Simulation summary

* amorphous-phase InGaZnO4, O atom (bonded to 1 In and 1 Ga; 3.37 Å from the defect) at interstitial H (charge -1; as H on metal; nearest metals Zn at 1.7 Å, Zn at 1.7 Å, Ga at 2.8 Å, Zn at 3.4 Å and Ga at 3.5 Å): LAK on r²SCAN geometries (remark: such values missed their lab check; a learned potential made the glass; usually not the lowest form at this charge; includes a lasting rearrangement of the glass) quadrupole coupling C_Q of ¹⁷O -5.25 MHz